Relaxed structures from a DFT study of interstitial H near the interface of amorphous SiO2 on β-Ga2O3(-201)

They can include metastable forms and reference structures, such as a clean host or a free molecule. Learned potentials proposed many of the starting structures, and made any amorphous part.

A periodic cell (Ga120HO312Si66, charge +1), relaxed in HSE06:
499
Lattice="10.9108 10.5813 0 -10.2616 10.5813 0 0 0 27.0751" pbc="T T T"
Ga -6.481 6.84 0.303
Ga 4.109 6.841 0.306
Ga -2.269 11.186 0.391
Ga 8.317 11.188 0.37
H -5.984 12.958 0.457
Ga -0.322 2.908 0.65
Ga 1.754 4.79 0.708
Ga 0.002 13.489 0.654
Ga 2.078 15.36 0.696
O -0.803 1.126 0.849
O 3.829 15.762 0.843
O 3.524 5.156 0.855
O -4.768 7.192 0.921
O 5.825 7.187 0.921
O -2.541 9.417 0.928
O 8.046 9.412 0.907
O -0.497 11.714 0.857
O 1.454 3.027 1.083
O -1.612 6.545 1.056
O 1.747 13.627 1.127
O -1.308 17.121 1.062
O -8.158 10.941 1.207
O 2.38 10.918 1.219
Ga -4.206 8.845 1.347
O 0.177 8.898 1.271
Ga 6.373 8.858 1.33
O 0.494 19.485 1.275
O -7.546 8.014 1.385
O 3.042 8.003 1.38
O -3.357 12.233 1.42
O 7.265 12.233 1.409
O -6.094 12.981 1.412
O -4.294 4.486 1.471
O 5.131 10.127 1.526
O 4.436 12.975 1.491
O -3.986 15.066 1.501
O -1.51 3.869 1.589
O -5.433 10.141 1.553
O -1.201 14.454 1.58
O 0.835 5.998 1.698
O 1.149 16.584 1.683
Ga 4.879 14.682 2.223
Ga -4.005 6.109 2.34
Ga -1.539 8.469 2.284
Ga -10.15 10.657 2.292
Ga 0.486 10.672 2.277
Ga 5.639 11.811 2.34
Ga -2.815 13.822 2.303
Ga 7.762 13.825 2.305
Ga -5.696 14.78 2.316
Ga -3.651 16.718 2.339
Ga -1.239 19.051 2.288
Ga 1.493 7.559 2.437
Ga -7.057 9.606 2.405
Ga 3.523 9.627 2.417
Ga -7.873 12.664 2.425
Ga 2.796 12.696 2.418
Ga 1.807 18.14 2.433
Ga -0.898 5.476 2.548
Ga -4.89 11.748 2.471
Ga -0.568 16.059 2.547
O -3.38 8.003 2.985
O 7.198 8.016 2.982
O 0.763 1.529 3.311
O 2.976 3.677 3.325
O -8.867 9.344 3.323
O 1.716 9.314 3.334
O -1.042 10.06 3.269
O 9.51 10.06 3.276
O 1.102 12.122 3.31
O -5.515 5.699 3.384
O 5.097 5.722 3.416
O -0.547 7.29 3.425
O -6.74 11.414 3.426
O 3.298 14.281 3.398
O -0.226 17.882 3.42
O -2.631 5.325 3.457
O 3.799 11.338 3.465
O -4.561 13.448 3.456
O 6.107 13.465 3.462
O -2.309 15.906 3.458
O 6.689 10.689 3.632
O -2.056 2.277 3.651
O 0.16 4.365 3.708
O -6.037 8.557 3.673
O 4.543 8.554 3.671
O -3.855 10.656 3.683
O -1.745 12.858 3.654
O 0.46 14.968 3.726
O 2.349 6.514 3.768
O 2.646 17.126 3.783
Ga -0.38 2.698 4.218
Ga 1.855 4.816 4.241
Ga -2.183 11.175 4.208
Ga 8.346 11.197 4.187
Ga -0.043 13.279 4.202
Ga 2.167 15.412 4.244
Ga -6.545 6.889 4.266
Ga 4.045 6.909 4.291
Ga -4.371 9.013 4.288
Ga 6.191 9.065 4.271
Ga -9.041 9.429 5.234
Ga 1.546 9.426 5.237
Ga -2.812 5.229 5.304
Ga -0.649 7.325 5.298
Ga -6.841 11.53 5.311
Ga 3.739 11.52 5.315
Ga -4.663 13.658 5.295
Ga 5.922 13.663 5.274
Ga -2.486 15.816 5.308
Ga -0.325 17.911 5.295
O 1.041 7.764 5.835
O -7.353 9.847 5.811
O 3.223 9.838 5.844
O -2.972 14.13 5.843
O 1.36 18.356 5.839
O -3.297 3.552 5.859
O -1.112 5.643 5.873
O -5.151 11.975 5.86
O 5.425 11.986 5.87
O -0.792 16.234 5.881
O -4 6.423 6.025
O 6.581 6.419 6.031
O -1.858 8.515 5.999
O 8.726 8.517 5.998
O -10.204 10.625 6.012
O 0.38 10.619 6.019
O -0.489 2.814 6.077
O 1.691 4.91 6.091
O -6.732 7.034 6.103
O 3.85 7.033 6.119
O -4.564 9.159 6.095
O 6.018 9.166 6.088
O -2.355 11.298 6.065
O 8.219 11.301 6.055
O -8.001 12.733 6.067
O 2.587 12.725 6.09
O -0.167 13.393 6.069
O -5.827 14.839 6.074
O 4.768 14.838 6.087
O 2.008 15.5 6.1
Ga 9.388 10.046 7.042
Ga 0.698 1.565 7.088
Ga -2.291 2.465 7.087
Ga 2.893 3.675 7.129
Ga -0.081 4.548 7.112
Ga -5.532 5.794 7.105
Ga 5.053 5.796 7.112
Ga 2.084 6.673 7.091
Ga -3.383 7.923 7.119
Ga 7.199 7.931 7.11
Ga -6.35 8.805 7.119
Ga 4.232 8.811 7.136
Ga -1.191 10.041 7.055
Ga -4.163 10.942 7.142
Ga 6.416 10.95 7.138
Ga 1.025 12.147 7.089
Ga -1.956 13.046 7.082
Ga 3.222 14.255 7.123
Ga 0.248 15.133 7.111
Ga 2.408 17.253 7.087
O -1.089 1.227 8.089
O 3.274 5.415 8.12
O 0.535 6.088 8.109
O -5.141 7.551 8.096
O 5.444 7.555 8.098
O -7.91 8.219 8.085
O 2.677 8.209 8.103
O -2.971 9.682 8.088
O 7.611 9.686 8.082
O -5.741 10.366 8.101
O 4.847 10.368 8.113
O -0.762 11.809 8.095
O -1.318 14.545 8.149
O 3.599 16.003 8.119
O 0.857 16.677 8.111
O 1.105 3.319 8.154
O -1.637 3.959 8.158
O -0.168 8.947 8.247
O -3.493 12.471 8.152
O 7.094 12.469 8.164
O 1.423 13.903 8.157
O 0.151 19.537 8.241
O -4.482 4.724 8.316
O -2.327 6.814 8.288
O -8.554 11.071 8.31
O 2.027 11.071 8.323
O -4.159 15.301 8.311
O -2.009 17.401 8.287
O -6.334 13.193 8.368
O 4.247 13.2 8.38
Ga -0.641 7.279 8.838
Ga -0.322 17.868 8.831
Ga -2.809 5.152 8.914
Ga -9.076 9.398 8.858
Ga 1.514 9.397 8.867
Ga -2.486 15.738 8.91
Ga -6.885 11.531 8.975
Ga 3.698 11.537 8.979
Ga -4.662 13.652 8.973
Ga 5.922 13.656 8.973
Ga -1.232 1.333 9.937
Ga -0.902 11.914 9.942
Ga 0.958 3.422 10.039
Ga 3.133 5.522 9.981
Ga -5.311 7.663 9.963
Ga 5.275 7.666 9.966
Ga -3.149 9.812 9.964
Ga 7.432 9.817 9.957
Ga 1.282 14.005 10.039
Ga 3.457 16.102 9.978
O -3.587 8.082 10.396
O 6.999 8.087 10.397
O -1.424 10.239 10.399
O 9.158 10.241 10.396
O -5.76 5.961 10.466
O 4.828 5.961 10.462
O 0.423 1.766 10.569
O 2.639 3.872 10.604
O 0.748 12.35 10.579
O 2.961 14.456 10.609
O -0.758 7.3 10.685
O -6.395 8.912 10.679
O 4.189 8.913 10.683
O 1.318 9.411 10.696
O -0.435 17.885 10.681
O 1.643 19.994 10.688
O -2.913 5.199 10.782
O 2.033 6.765 10.764
O -4.278 10.945 10.816
O 6.306 10.945 10.819
O -7.112 11.723 10.784
O 3.473 11.725 10.79
O -4.629 13.821 10.822
O 5.958 13.823 10.824
O -2.591 15.78 10.778
O 2.359 17.348 10.76
O -0.219 4.572 10.931
O 0.103 15.156 10.928
O -1.938 12.866 11.263
O 8.649 12.866 11.263
Ga -2.609 7.034 11.612
Ga -0.36 9.168 11.613
Ga -2.283 17.617 11.609
Ga -0.037 19.749 11.607
Ga 0.502 6.179 11.692
Ga -7.884 8.365 11.738
Ga 2.702 8.366 11.742
Ga 0.827 16.762 11.687
Ga -4.525 15.501 11.809
Ga 6.06 15.501 11.811
Ga -8.771 11.279 11.904
Ga 1.816 11.282 11.912
Ga -1.811 4.135 11.983
Ga -5.92 10.449 11.951
Ga 4.666 10.451 11.954
Ga -3.838 12.42 11.975
Ga 6.748 12.42 11.974
Ga -6.722 13.379 12.019
Ga 3.863 13.38 12.021
Ga -1.485 14.718 11.98
O -1.944 8.649 12.451
O 8.645 8.649 12.451
O -4.221 6.476 12.623
O 6.365 6.476 12.619
O 0.118 10.752 12.634
O 10.705 10.751 12.628
O -7.645 10 12.676
O 2.941 10.001 12.681
O 4.193 4.419 12.829
O 0.689 7.855 12.833
O -5.502 12.166 12.773
O 5.085 12.168 12.776
O 4.517 15 12.832
O 1.015 18.439 12.829
O 1.924 2.307 12.921
O -1.624 5.945 12.945
Ga -1.139 11.99 12.929
Ga 9.447 11.988 12.926
O 2.249 12.89 12.928
O -1.3 16.527 12.942
O 1.424 5.154 13.013
O -6.934 7.278 13.001
O 3.652 7.277 13.001
O 1.746 15.737 13.011
O -4.886 9.37 13.172
O 5.699 9.37 13.174
O -3.291 14.264 13.167
O 7.297 14.266 13.168
O -0.897 3.099 13.339
O -2.779 11.321 13.334
O 7.807 11.321 13.334
O -0.574 13.683 13.34
Ga -3.111 9.51 13.531
Ga 7.475 9.51 13.528
Ga 3.095 5.682 13.597
Ga 3.417 16.264 13.594
Ga 0.842 3.539 13.735
Ga -5.204 7.637 13.718
Ga 5.383 7.637 13.716
Ga 1.165 14.123 13.736
Si -2.185 6.569 14.416
Si -1.859 17.15 14.414
O -3.205 7.848 14.517
O 7.381 7.847 14.515
Si 0.544 7.879 14.465
Si 0.87 18.462 14.461
Si -3.612 3.864 14.824
Si -3.287 14.445 14.823
O 0.843 9.379 14.947
O 1.17 19.96 14.947
O -0.821 7.216 15.04
O -0.495 17.798 15.036
O 1.651 6.858 15.059
O 1.978 17.441 15.056
O -2.806 5.25 15.156
O -2.479 15.831 15.154
O 0.745 4.186 15.443
O 4.826 7.249 15.4
O -5.76 7.254 15.404
O 1.067 14.772 15.444
O -2.622 13.129 15.515
O 7.964 13.129 15.515
O -4.776 14.552 15.493
O 5.81 14.551 15.492
O 3.137 5.158 15.643
O -1.015 10.984 15.626
O 9.574 10.986 15.622
O 3.462 15.739 15.641
Si 1.498 5.494 15.947
Si 1.824 16.079 15.947
Si -10.111 10.445 16.096
Si 0.474 10.444 16.097
O 1.141 1.144 16.292
O 1.463 11.724 16.294
Si 4.173 4.099 16.405
Si -2.172 11.855 16.395
Si 8.416 11.855 16.392
O -7.041 13.383 16.433
O 3.544 13.381 16.429
Si 4.496 14.678 16.403
Si -5.736 8.041 16.767
Si 4.851 8.04 16.761
O -6.688 9.376 16.844
O 3.901 9.376 16.837
O -3.416 10.942 16.898
O 7.174 10.938 16.895
O 6.376 8.491 17.141
O -4.213 8.494 17.152
Si -8.155 12.588 17.295
Si 2.432 12.586 17.294
O 0.937 5.93 17.369
O 0.501 9.56 17.436
O 1.27 16.517 17.37
O 0.824 20.146 17.437
O -1.377 12.318 17.711
O 9.21 12.318 17.708
O 4.487 4.586 17.922
O 4.807 15.164 17.921
O -6.339 7.148 17.997
O 4.25 7.151 17.994
Si -3.849 9.805 18.008
Si 6.74 9.8 18.002
O -2.518 4.149 18.19
O -7.248 11.641 18.208
O 3.34 11.638 18.205
O -2.193 14.73 18.188
O 1.28 2.942 18.332
Si -6.788 10.116 18.291
Si 3.801 10.113 18.286
O 1.608 13.524 18.331
O -1.452 6.421 18.71
O -1.121 17.001 18.706
Si -5.724 5.91 18.81
Si 4.868 5.915 18.808
O -4.125 6.132 18.826
Si 0.168 6.27 18.753
O -5.237 10.14 18.831
O 5.353 10.135 18.825
O -3.794 16.719 18.822
Si 0.499 16.853 18.753
Si -2.161 2.734 18.868
Si 0.989 9.206 18.934
Si -1.833 13.318 18.87
Si 1.308 19.794 18.936
O -2.609 9.546 19.028
O 7.978 9.532 19.021
Si -2.7 5.469 19.11
O 2.575 9.448 19.138
O -8.017 9.456 19.144
Si -2.37 16.052 19.106
O 0.748 7.658 19.284
O 1.071 18.244 19.286
O -3.196 12.784 19.574
O 7.386 12.778 19.565
Si 0.603 3.448 19.723
O 0.535 5.059 19.737
Si 0.936 14.031 19.724
O 0.869 15.643 19.737
O -0.042 10.087 19.835
O 0.273 20.674 19.836
O -0.89 2.84 19.855
O -0.56 13.428 19.854
O 4.299 5.894 20.324
Si -1.59 9.803 20.268
Si 8.988 9.797 20.267
O 4.613 16.465 20.324
O -2.699 4.975 20.649
O -2.369 15.561 20.646
O 1.382 3.062 21.061
O -2.142 11.047 21.116
O 8.409 11.028 21.117
Si -3.312 12.14 21.064
Si 7.253 12.136 21.055
O 1.721 13.638 21.056
O -1.505 8.567 21.313
O -4.754 11.452 21.307
O 5.796 11.475 21.281
O -1.17 19.14 21.31
O -7.257 10.273 21.732
O 3.296 10.29 21.73
Si 4.389 5.591 21.929
Si 4.704 16.165 21.93
Si -3.301 4.35 22.02
Si -2.966 14.939 22.02
O -6.725 12.877 22.141
O -2.94 13.322 22.094
O 7.638 13.315 22.086
Si -6.122 11.4 22.163
Si 4.448 11.398 22.168
O 3.847 12.875 22.204
O -4.529 15.31 22.164
O 6.048 15.303 22.163
Si 2.337 3.338 22.324
O 3.032 4.793 22.334
Si 2.645 13.921 22.343
O 3.344 15.376 22.343
O 0.862 8.805 22.545
O 1.208 19.374 22.533
Si -0.784 8.663 22.765
Si -8.428 9.784 22.807
Si 2.145 9.787 22.819
Si -0.439 19.239 22.758
O -6.078 6.87 22.914
O 4.507 6.87 22.923
O -2.34 4.92 23.176
O -2.003 15.509 23.174
O -9.082 11.178 23.262
O 1.5 11.174 23.304
O -1.335 10.001 23.516
O 9.286 10.005 23.502
O -1.281 7.347 23.569
O -0.942 17.932 23.573
O 1.49 3.094 23.714
O -5.735 11.123 23.71
O 4.881 11.071 23.689
O 1.768 13.686 23.714
O -7.548 9.214 24.034
O 3.042 9.191 24.019
Si -2.327 6.223 24.128
Si -1.997 16.812 24.126
O 6.732 6.661 24.247
O -3.859 6.653 24.264
Si 0.927 1.72 24.367
Si -5.373 7.184 24.369
Si 5.212 7.169 24.383
Si 1.226 12.312 24.388
O -5.075 8.771 24.622
Si -6.195 9.9 24.636
Si 4.38 9.888 24.645
O -0.645 1.606 24.736
O 5.489 8.747 24.687
O -0.351 12.185 24.74
Si -1.283 10.833 24.897
Si 9.327 10.836 24.882
O -1.866 5.799 25.602
O 4.293 6.63 25.586
O -6.304 6.694 25.579
O -1.558 16.389 25.607
O -2.595 11.324 25.675
O 8.015 11.324 25.653
O -8.577 11.985 25.786
O 1.968 12.019 25.815
O -0.686 9.714 25.932
O 9.929 9.722 25.919
O -6.505 10.469 26.13
O 4.055 10.484 26.116
O 0.222 7.239 26.31
O -8.791 9.353 26.349
O 1.781 9.386 26.327
O 0.53 17.818 26.316
O 0.126 4.644 26.727
Si 0.355 8.789 26.696
Si -8.017 10.727 26.652
Si 2.561 10.76 26.661
O 0.434 15.222 26.721
Si 0.675 19.363 26.701
Si -0.805 6.048 26.767
Si -0.492 16.622 26.772

A periodic cell (Ga120HO312Si66, net moment 1 μB), relaxed in HSE06:
499
Lattice="10.9108 10.5813 0 -10.2616 10.5813 0 0 0 27.0751" pbc="T T T"
H 1.796 2.555 0.097
Ga -0.628 2.898 0.281
Ga -6.475 6.847 0.303
Ga 4.09 6.853 0.312
Ga -2.276 11.209 0.368
Ga 8.337 11.154 0.385
Ga 1.708 4.865 0.655
Ga -0.003 13.502 0.674
Ga 2.085 15.358 0.704
O 3.477 5.178 0.817
O 3.839 15.762 0.829
O -0.823 1.026 0.925
O 1.423 2.996 0.887
O -4.761 7.196 0.919
O 5.803 7.186 0.93
O -2.546 9.432 0.898
O 8.037 9.383 0.925
O -0.502 11.734 0.868
O -1.585 6.617 1.056
O 1.747 13.631 1.142
O -1.299 17.112 1.056
O -8.155 10.906 1.203
O 2.41 10.955 1.225
Ga -4.208 8.86 1.34
O 0.181 8.961 1.279
O 0.504 19.426 1.284
O -7.545 8.012 1.382
O 3.02 8.019 1.391
Ga 6.365 8.845 1.353
O -3.342 12.245 1.413
O 7.266 12.23 1.394
O -4.278 4.492 1.476
O -5.453 10.127 1.545
O 5.13 10.126 1.532
O -6.188 12.968 1.483
O 4.441 12.981 1.491
O -3.998 15.067 1.474
O -1.461 3.873 1.605
O -1.21 14.46 1.598
O 1.153 16.564 1.7
O 0.845 5.995 1.766
Ga -5.738 14.689 2.205
Ga 4.892 14.681 2.225
Ga -3.118 3.238 2.276
Ga -4.009 6.122 2.346
Ga -1.553 8.484 2.272
Ga -10.156 10.676 2.304
Ga 0.452 10.696 2.303
Ga -4.955 11.812 2.347
Ga 5.65 11.814 2.333
Ga -2.84 13.834 2.313
Ga -1.239 19.044 2.301
Ga -7.064 9.615 2.429
Ga 3.517 9.636 2.422
Ga -7.793 12.663 2.449
Ga 2.801 12.696 2.422
Ga -3.705 16.692 2.351
Ga 1.802 18.142 2.416
Ga -0.897 5.479 2.527
Ga 1.477 7.582 2.47
Ga -0.585 16.057 2.551
O -3.39 8.033 2.98
O 7.182 8.004 2.998
O 0.795 1.571 3.277
O 2.895 3.728 3.316
O -8.885 9.336 3.329
O 1.706 9.343 3.346
O 9.523 10.03 3.321
O -1.079 10.079 3.273
O 1.1 12.132 3.324
O -5.518 5.697 3.384
O 5.041 5.689 3.385
O -0.54 7.329 3.424
O 3.299 14.288 3.399
O -0.249 17.859 3.431
O -2.626 5.369 3.455
O -6.782 11.339 3.484
O 3.802 11.345 3.473
O -4.52 13.466 3.462
O 6.113 13.467 3.456
O -2.335 15.902 3.462
O 6.689 10.689 3.635
O -2.059 2.274 3.654
O -6.051 8.549 3.684
O 4.533 8.555 3.68
O -3.908 10.702 3.651
O -1.749 12.875 3.667
O 0.447 14.975 3.743
O 0.114 4.411 3.757
O 2.318 6.571 3.825
O 2.637 17.136 3.787
Ga -0.372 2.711 4.179
Ga 1.818 4.86 4.241
Ga -2.241 11.202 4.185
Ga 8.352 11.19 4.183
Ga -0.051 13.283 4.211
Ga 2.159 15.419 4.236
Ga -6.551 6.884 4.268
Ga 4.044 6.895 4.282
Ga -4.397 9.064 4.267
Ga 6.184 9.064 4.271
Ga -9.047 9.419 5.229
Ga 1.547 9.43 5.245
Ga -2.806 5.236 5.295
Ga -0.651 7.336 5.29
Ga -6.843 11.508 5.334
Ga 3.742 11.523 5.317
Ga -4.669 13.66 5.277
Ga 5.928 13.663 5.264
Ga -2.494 15.809 5.307
Ga -0.333 17.902 5.297
O -7.371 9.831 5.85
O -3.295 3.561 5.857
O -1.122 5.666 5.898
O 1.025 7.782 5.867
O 3.222 9.844 5.856
O -5.162 11.987 5.886
O 5.427 11.991 5.876
O -2.983 14.134 5.869
O -0.806 16.231 5.897
O 1.349 18.351 5.853
O -4.001 6.418 6.031
O 6.578 6.417 6.036
O -1.859 8.518 6.007
O 8.726 8.509 6.013
O -10.203 10.619 6.017
O 0.382 10.623 6.027
O -0.488 2.812 6.062
O 1.684 4.92 6.104
O -6.736 7.025 6.109
O 3.854 7.034 6.122
O -4.568 9.166 6.088
O 6.018 9.168 6.091
O -2.369 11.301 6.06
O 8.217 11.299 6.056
O -7.996 12.724 6.088
O 2.588 12.724 6.097
O -0.17 13.395 6.081
O -5.827 14.836 6.084
O 4.772 14.832 6.088
O 2.006 15.498 6.1
Ga -1.195 10.045 7.042
Ga 9.39 10.043 7.037
Ga 0.696 1.565 7.077
Ga -2.282 2.466 7.069
Ga 2.893 3.673 7.122
Ga -0.078 4.55 7.103
Ga -5.53 5.791 7.099
Ga 5.05 5.793 7.108
Ga 2.082 6.674 7.092
Ga -3.386 7.927 7.105
Ga 7.197 7.928 7.111
Ga -6.353 8.799 7.126
Ga 4.234 8.808 7.133
Ga -4.165 10.944 7.139
Ga 6.421 10.95 7.134
Ga 1.023 12.147 7.09
Ga -1.963 13.044 7.083
Ga 3.223 14.254 7.118
Ga 0.244 15.129 7.112
Ga 2.406 17.248 7.085
O -1.089 1.227 8.085
O 3.274 5.417 8.124
O 0.536 6.087 8.124
O -5.142 7.552 8.095
O 5.446 7.556 8.103
O -7.909 8.203 8.104
O 2.679 8.209 8.112
O -2.976 9.683 8.088
O 7.61 9.686 8.087
O -5.741 10.362 8.112
O 4.851 10.368 8.117
O -0.767 11.807 8.094
O 3.598 15.996 8.12
O 0.856 16.67 8.12
O 1.101 3.32 8.155
O -1.635 3.957 8.156
O -3.49 12.465 8.172
O 7.101 12.47 8.163
O 1.423 13.902 8.161
O -1.317 14.538 8.166
O -4.486 4.727 8.322
O -2.338 6.823 8.298
O -0.178 8.959 8.259
O -8.563 11.073 8.321
O 2.023 11.075 8.332
O -4.165 15.305 8.325
O -2.016 17.402 8.3
O 0.147 19.538 8.252
O -6.342 13.199 8.383
O 4.246 13.201 8.385
Ga -0.646 7.283 8.829
Ga -0.324 17.865 8.829
Ga -2.807 5.153 8.904
Ga -9.075 9.396 8.855
Ga 1.51 9.398 8.862
Ga -2.488 15.734 8.91
Ga -6.89 11.532 8.972
Ga 3.699 11.536 8.975
Ga -4.665 13.65 8.971
Ga 5.925 13.653 8.965
Ga -1.232 1.336 9.926
Ga -0.91 11.918 9.934
Ga 0.956 3.424 10.031
Ga 3.132 5.523 9.978
Ga -5.313 7.667 9.957
Ga 5.274 7.669 9.964
Ga -3.156 9.817 9.956
Ga 7.431 9.819 9.954
Ga 1.278 14.005 10.036
Ga 3.455 16.102 9.973
O -3.593 8.091 10.407
O 6.995 8.093 10.409
O -1.435 10.249 10.411
O 9.153 10.249 10.406
O -5.765 5.967 10.469
O 4.822 5.968 10.473
O 0.416 1.772 10.577
O 2.632 3.878 10.613
O 0.738 12.354 10.585
O 2.955 14.46 10.614
O -0.759 7.303 10.683
O -6.395 8.912 10.684
O 4.191 8.914 10.691
O 1.318 9.414 10.696
O -0.436 17.885 10.683
O 1.643 19.994 10.689
O -2.915 5.199 10.778
O 2.037 6.766 10.772
O -4.281 10.944 10.824
O 6.306 10.944 10.825
O -7.114 11.725 10.786
O 3.471 11.726 10.789
O -4.634 13.822 10.826
O 5.955 13.821 10.821
O -2.594 15.781 10.784
O 2.36 17.345 10.768
O -0.219 4.573 10.932
O 0.102 15.156 10.935
O -1.943 12.869 11.265
O 8.647 12.868 11.259
Ga -2.606 7.034 11.604
Ga -0.362 9.169 11.607
Ga -2.283 17.618 11.608
Ga -0.037 19.751 11.604
Ga 0.501 6.181 11.686
Ga -7.885 8.366 11.737
Ga 2.702 8.367 11.744
Ga 0.825 16.763 11.686
Ga -4.524 15.503 11.807
Ga 6.061 15.502 11.8
Ga -8.771 11.28 11.902
Ga 1.814 11.28 11.906
Ga -1.81 4.135 11.976
Ga -5.921 10.449 11.951
Ga 4.666 10.451 11.955
Ga -3.842 12.42 11.975
Ga 6.746 12.423 11.973
Ga -6.722 13.378 12.013
Ga 3.863 13.377 12.013
Ga -1.488 14.719 11.982
O -1.938 8.644 12.456
O 8.65 8.647 12.457
O -4.217 6.471 12.624
O 6.368 6.475 12.628
O 0.118 10.75 12.637
O 10.707 10.749 12.632
O -7.646 10.001 12.678
O 2.94 10.002 12.684
O 4.195 4.416 12.832
O 0.69 7.853 12.832
O -5.504 12.167 12.777
O 5.084 12.169 12.777
O 4.521 14.997 12.828
O 1.016 18.437 12.831
O 1.926 2.306 12.925
O -1.624 5.944 12.942
Ga -1.14 11.99 12.915
Ga 9.449 11.989 12.91
O 2.25 12.888 12.927
O -1.3 16.527 12.946
O 1.42 5.157 13.017
O -6.935 7.28 13.005
O 3.651 7.281 13.012
O 1.743 15.739 13.016
O -4.888 9.37 13.177
O 5.698 9.372 13.183
O -3.29 14.265 13.174
O 7.299 14.261 13.165
O -0.899 3.099 13.337
O -2.778 11.321 13.338
O 7.81 11.323 13.335
O -0.575 13.681 13.341
Ga -3.111 9.51 13.524
Ga 7.476 9.512 13.524
Ga 3.094 5.68 13.586
Ga 3.419 16.261 13.582
Ga 0.84 3.538 13.73
Ga -5.202 7.635 13.712
Ga 5.385 7.637 13.72
Ga 1.164 14.12 13.731
Si -2.187 6.569 14.41
Si -1.86 17.154 14.414
O -3.205 7.848 14.516
Si 0.543 7.875 14.462
O 7.382 7.851 14.519
Si 0.871 18.462 14.462
Si -3.609 3.862 14.818
Si -3.284 14.447 14.826
O 0.841 9.375 14.944
O 1.176 19.96 14.947
O -0.822 7.212 15.039
O -0.495 17.801 15.039
O 1.65 6.858 15.064
O 1.976 17.443 15.062
O -2.806 5.249 15.153
O -2.478 15.834 15.158
O 0.748 4.182 15.443
O -5.751 7.249 15.401
O 4.835 7.243 15.409
O 1.07 14.767 15.442
O -2.618 13.131 15.52
O 7.967 13.13 15.517
O 5.811 14.546 15.484
O -4.772 14.551 15.501
O 3.14 5.157 15.644
O -1.014 10.978 15.635
O 9.58 10.985 15.622
O 3.463 15.738 15.638
Si 1.501 5.491 15.945
Si 1.824 16.075 15.942
Si -10.107 10.443 16.095
Si 0.477 10.439 16.095
O 1.146 1.14 16.303
O 1.466 11.72 16.288
Si 4.175 4.101 16.409
Si -2.171 11.855 16.397
Si 8.422 11.855 16.389
O -7.037 13.384 16.442
O 3.546 13.379 16.426
Si 4.498 14.677 16.394
Si -5.725 8.04 16.76
Si 4.86 8.036 16.767
O -6.675 9.377 16.838
O 3.911 9.375 16.837
O -3.416 10.944 16.901
O 7.181 10.937 16.893
O -4.202 8.492 17.148
O 6.384 8.488 17.151
Si -8.148 12.585 17.303
Si 2.433 12.584 17.288
O 0.948 5.922 17.372
O 0.516 9.553 17.432
O 1.266 16.508 17.368
O 0.822 20.139 17.434
O -1.379 12.317 17.716
O 9.218 12.317 17.705
O 4.487 4.589 17.927
O 4.818 15.163 17.911
O -6.327 7.148 17.991
O 4.256 7.153 18.004
Si -3.842 9.803 18.008
Si 6.748 9.802 18.003
O -2.506 4.146 18.19
O -7.236 11.636 18.211
O 3.341 11.637 18.2
O -2.201 14.728 18.195
O 1.292 2.936 18.347
Si -6.78 10.11 18.288
Si 3.81 10.115 18.284
O 1.605 13.519 18.323
O -1.44 6.42 18.707
O -1.122 16.994 18.713
Si -5.709 5.908 18.797
Si 4.865 5.913 18.82
O -4.11 6.13 18.812
Si 0.18 6.267 18.754
O -5.23 10.132 18.832
O 5.36 10.141 18.823
O -3.796 16.716 18.844
Si 0.499 16.847 18.752
Si -2.152 2.73 18.867
Si 1.002 9.204 18.932
Si -1.838 13.316 18.875
Si 1.312 19.787 18.931
O -2.599 9.545 19.025
O 7.987 9.537 19.021
Si -2.686 5.467 19.107
O -8.012 9.447 19.131
O 2.587 9.446 19.138
Si -2.371 16.047 19.119
O 0.76 7.655 19.285
O 1.073 18.238 19.281
O -3.202 12.78 19.576
O 7.398 12.771 19.565
Si 0.609 3.446 19.735
O 0.543 5.057 19.741
Si 0.936 14.025 19.719
O 0.873 15.637 19.736
O -0.03 10.09 19.826
O 0.284 20.672 19.833
O -0.884 2.837 19.855
O -0.562 13.427 19.853
O 4.287 5.887 20.333
Si -1.576 9.807 20.262
Si 9 9.792 20.268
O 4.634 16.461 20.309
O -2.686 4.979 20.648
O -2.362 15.55 20.657
O 1.726 13.628 21.046
O 1.37 3.063 21.082
O 8.426 11.023 21.12
O -2.125 11.055 21.106
Si -3.312 12.129 21.065
Si 7.271 12.133 21.058
O -1.489 8.58 21.313
O -4.742 11.422 21.312
O 5.815 11.47 21.279
O -1.156 19.122 21.292
O -7.235 10.226 21.709
O 3.306 10.296 21.73
Si 4.387 5.583 21.94
Si 4.721 16.16 21.915
Si -3.279 4.351 22.023
Si -2.969 14.925 22.028
O -6.724 12.849 22.098
O -2.947 13.309 22.097
O 7.659 13.315 22.083
Si -6.123 11.372 22.152
Si 4.462 11.402 22.161
O 3.866 12.881 22.175
O -4.53 15.302 22.16
O 6.065 15.298 22.154
Si 2.347 3.313 22.334
Si 2.661 13.922 22.323
O 3.356 15.376 22.311
O 3.041 4.769 22.351
O 1.22 19.35 22.517
O 0.872 8.826 22.551
Si -0.428 19.203 22.744
Si -0.774 8.686 22.771
Si -8.393 9.727 22.797
Si 2.159 9.802 22.83
O -6.08 6.863 22.895
O 4.51 6.865 22.925
O -2.307 4.919 23.174
O -2.012 15.483 23.188
O -8.991 11.133 23.284
O 1.526 11.193 23.316
O -1.321 10.026 23.519
O 9.278 9.95 23.494
O -0.922 17.885 23.543
O -1.28 7.364 23.556
O 1.517 3.049 23.731
O -5.765 11.112 23.707
O 4.891 11.09 23.683
O 1.797 13.708 23.7
O -7.51 9.133 24.006
O 3.06 9.204 24.024
Si -2.321 6.235 24.115
Si -1.994 16.796 24.128
O -3.866 6.62 24.208
O 6.74 6.671 24.235
Si -5.363 7.179 24.346
Si 0.966 1.666 24.38
Si 5.22 7.184 24.383
Si 1.246 12.344 24.387
O -5.025 8.763 24.559
Si -6.177 9.857 24.616
Si 4.398 9.908 24.646
O -0.605 1.5 24.691
O 5.508 8.766 24.668
O -0.34 12.246 24.699
Si 9.332 10.768 24.885
Si -1.277 10.902 24.877
O -1.896 5.875 25.613
O -6.284 6.718 25.572
O 4.296 6.669 25.587
O -2.593 11.385 25.648
O -1.555 16.383 25.607
O 8.03 11.278 25.655
O -8.518 11.966 25.815
O 1.984 12.065 25.817
O 9.909 9.64 25.913
O -0.657 9.839 25.945
O -6.487 10.366 26.121
O 4.08 10.526 26.108
O 0.188 7.378 26.273
O -8.804 9.333 26.32
O 1.806 9.448 26.33
O 0.56 17.775 26.314
O 0.189 4.852 26.652
Si -0.799 6.17 26.737
Si 0.366 8.899 26.707
Si -7.975 10.661 26.669
Si 2.592 10.815 26.671
O 0.433 15.201 26.725
Si 0.679 19.321 26.712
Si -0.488 16.604 26.776
